First-principles data

formula	space group	case	functional	result
CrMn2CGe	I4/mcm, no. 140	-	hybrid DFT (HSE06)	density of states within about 0.2 eV of the Fermi energy 0.371 states/eV per atom; near-EF spin polarization -40.95 %; largest local magnetic moment (spin contribution) 2.584 μB
VTa3Hf2C6	C2/m, no. 12	(100) surface, 14.1-Å-thick slab	HSE12s	density of states within about 0.2 eV of the Fermi energy 0.266 states/eV per atom